DFT results

Q: What does PBEsol give for A15 niobium-germanium (uniaxial [001] strain of +3%, laterally clamped) (remark: doubtful)?
A: The strain energy Es is 8.542 meV per atom.

Q: What does HSE06 give for the magnesium mercury zinc telluride MgHg2ZnTe4 (P-4m2)?
A: The formation energy is -0.5 eV per atom.

Task: estimate the optB88-vdW result for the niobium tantalum carbide NbTaC (P21/m).
Answer: electronic density of states near the Fermi level (within about 0.2 eV) 0.309 states/eV per atom

Task: estimate the MS1 result for Sr2TeI2 (P-3m1).
Answer: theoretical Eg 3.3 eV

Task: estimate the MACE-MPA-0 (machine-learned potential) result for Ge4O2SBr2 (C2/m).
Answer: cell volume per atom 22 A^3/atom

Q: What does r2SCAN+D3(BJ) give for calcium zinc oxysulfide (P63mc) (uniaxial [11-20] strain of +1.5%, laterally clamped)?
A: The static dielectric constant κ is 10.

Q: What does Hartree-Fock give for the copper cadmium tin telluride Cu2CdSnTe4 (I-42m) (ε_[100] = +2.25%, uniaxial) (remark: doubtful)?
A: The theoretical Eg (direct) is 6.139 eV.

Q: What does RPA@r2SCAN give for the hafnium titanium oxide HfTiO (P3m1)?
A: The formation energy is -1.8 eV per atom.

Task: estimate the MACE-MPA-0 (machine-learned potential) result for YCuAl intermetallic (C2/m).
Answer: formation energy -0.4 eV per atom

Q: What does HSEsol give for Al2Ga3P3Se3 (Pm)?
A: The average electron effective mass is 0.44 m_e.

Task: estimate the PBEsol result for Mo2CrMn3 intermetallic (R-3m).
Answer: lowest zone-center optical phonon frequency (negative if imaginary) 142.6 cm⁻¹

Q: What does PBEsol+DMFT give for Ni9CdIn2 (P-3m1) (on the lattice of Pt9CdIn2)?
A: The largest lasting magnetic moment of any d shell in the paramagnetic regime is 0.494 Bohr magnetons, the maximum equal-time d-shell moment is 1.027 Bohr magnetons and the QP mass enhancement is 3.310.

Q: What does PET-OMat-S (machine-learned potential) give for Cd6Te5Se (Cm)?
A: The cell volume per atom is 35 A^3/atom.

Q: What does PET-OMat-S (machine-learned potential) give for the tin germanide SnGe3 (Cm)?
A: The cell volume per atom is 27 A^3/atom.

Task: estimate the mBEEF result for V2CSn MAX phase.
Answer: cell volume per atom 13 A^3/atom

Task: estimate the HSE06 result for MoRh2Zn intermetallic (I4/mmm).
Answer: theoretical Eg 0.0 eV